DFT results

We ran r2SCAN+U on the (001) face of barium titanium oxide (Ba₃Ti₄O₉) (C2) (top layer Ti, then 3 O) and found that its change in distance of the outermost Ti atoms from the slab midplane on relaxation is -0.57 Å.